Simulation summary

## otherwise clean Si₀.₅Ge₀.₅(001)-(2×1) strained to the Si lattice constant (−2.0%), reaction SnH2* → SnH* + H* (decomposition of an adsorbed fragment; the group's H moves to a surface Si atom that is two bonds from its site) bridging the two atoms of one dimer (Si and Si), periodic surface cell, 2.36 nm²
r2SCAN+rVV10 results
remark: one random arrangement of the alloy
H-Si bond length of the newly formed bond in the product: 1.49 Å